First-principles data

- cubic perovskite potassium trifluoronickelate, under uniaxial strain of -2.4% in the [110] direction: PBE crystal density 3.897 g/cc, average nearest-neighbor distance 2.175 angstrom, minimum distance from K to its nearest neighbors 2.798 angstrom, maximum distance from K to its first-shell neighbors 2.895 angstrom, strain averaged over the two transverse directions 0.693 % [lab value: unstrained KNiF3 (cubic perovskite, Pm-3m): density = 3.986 g/cm³ (298 K, X-ray density)]
- orthorhombic Ta2NbAl6 (C222, orthorhombic): PBEsol cell volume per atom 16.5 Å³ per atom
- trigonal CdH2O2 (P-3m1, trigonal): rev-vdW-DF2 m_h* (harmonic average over directions) 1.176 m_0, Hill-averaged shear modulus G_H 23.97 GPa, modulus of elasticity (Hill average) 61.71 GPa, elastic constant C11 110.4 GPa, elastic constant C12 53.48 GPa
- monoclinic ordered CuGa0.5Al0.5O2 (P2/m, monoclinic), under an applied pressure of 10 GPa: PBE maximum distance from O to its first-shell neighbors 1.986 angstrom, ΔV/V_0 -5.704 %
- tetragonal SrNi2As2 (I4/mmm, tetragonal): PET-OMat-S (machine-learned potential) cell volume per atom 17.9 Å³ per atom
- cubic Y2TiAlO6 (Fm-3m, cubic): SevenNet-0 (machine-learned potential) cell volume per atom 11.0 Å³ per atom
- orthorhombic PtRuGeSi (Pmn21, orthorhombic): MACE-MPA-0 (machine-learned potential) (remark: doubtful: it relaxed to a cell whose proportions differ from the given one's by over 8%) Hill-averaged shear modulus G_H 74.30 GPa, modulus of elasticity (Hill average) 195.2 GPa
- SnGe3 (R3m), -1% uniaxial strain along [11-20]: GFN1-xTB (tight binding) cell volume per atom 26.1 Å³ per atom